DFT results

formula & case & theory & remark & binding energy (positive if bound) relative to interstitial H 2.3 Å into the amorphous SiO2 (Fermi level at the CBM of Si) [eV] \\
\hline
O dangling bond (backed by one Si) with added H near the interface of SiO2 on Si(001) & at a depth of 4.0 Å in amorphous SiO$_{2}$ from interface 1 & DFT-r2SCAN & one site in one model; a lower structure may be missing; the defect moves or rebonds away from this site; the same calculation in HSE06 missed its lab check & 2.34 \\